{"compound": "TmRu intermetallic", "space_group": "No. 221", "method": "r2SCAN", "theoretical density [g/cc]": 12.18, "D(EF) [per eV per atom]": 0.624}
{"compound": "Sc5HfC4 (scandium hafnium carbide)", "space_group": "No. 12", "system": "(001) surface plane", "method": "r²SCAN+rVV10", "work function Φ [eV]": 3.0}
{"compound": "ScRhO3 (scandium rhodium oxide)", "space_group": "No. 14", "method": "r2SCAN", "bulk modulus K [GPa]": 215}
{"compound": "Bi2GeTe4", "space_group": "R3m", "method": "HSE06", "calculated smallest valence-to-conduction band separation at the same k-point [eV]": 0.57, "calculated band gap with SOC [eV]": 0.00, "expt.": "Bi2GeTe4 (R-3m): optical gap 0.23 eV (298 K), band gap 0.18 eV"}
{"compound": "ordered Cd0.5Zn0.5Te0.25Se0.75", "space_group": "No. 5", "system": "neutral Zn vacancy (V_{Zn}), Zn-rich limit", "method": "r2SCAN", "formation energy E_f [eV]": 3.4}
{"compound": "L12 TiPd3", "space_group": "Pm-3m", "system": "(221) surface", "method": "r2SCAN", "surface energy γ [J m⁻²]": 1.9}
{"compound": "La15Mo8SbO48", "space_group": "No. 8", "method": "HSE06", "calculated bandgap energy [eV]": 4.0}
{"compound": "Ca2NF (10-14) surface", "space_group": "No. 166", "method": "r2SCAN", "surface energy γ [J m⁻²]": 0.7}
{"compound": "Gd3InO6 (gadolinium indium oxide)", "space_group": "No. 206", "method": "r²SCAN+rVV10", "bulk modulus K [GPa]": 147}
{"compound": "Bi5Pt2O12 (bismuth platinum oxide)", "space_group": "No. 12", "method": "r2SCAN", "theoretical density [g/cc]": 9.78, "cohesive energy of the solid [eV per atom]": 4.04, "D(EF) [per eV per atom]": 0.29}
{"compound": "TiCoNi2 intermetallic", "space_group": "No. 38", "method": "PBEsol", "theoretical density [g/cc]": 8.30, "decomposition energy (negative if stable) [meV per atom]": 18, "D(EF) [per eV per atom]": 0.75}
{"compound": "A15 Mo3Al", "method": "r²SCAN with the RPA's correction", "average vacancy-set energy with RPA correction [eV]": 3.36}
{"compound": "Pb7Ni8AlI8O48", "space_group": "No. 1", "method": "HSE06", "theoretical density [g/cc]": 6.52, "decomposition energy (negative if stable) [meV per atom]": 42}
{"compound": "KLaSiS4", "space_group": "No. 4", "method": "r2SCAN", "atomic volume [Å³/atom]": 26}
{"compound": "FePd8 intermetallic", "space_group": "No. 139", "system": "(301) surface plane", "method": "r2SCAN", "non-dissociative CH4 adsorption energy with the r2SCAN functional [eV]": -0.11}
{"compound": "Ga3SiCN3", "space_group": "No. 31", "method": "G0W0 from r²SCAN (with r²SCAN's spin-orbit coupling added)", "calculated smallest direct gap from G0W0 with spin-orbit coupling [eV]": 3.79, "calculated minimum direct gap minus fundamental gap from G0W0 with spin-orbit coupling [eV]": 0.00}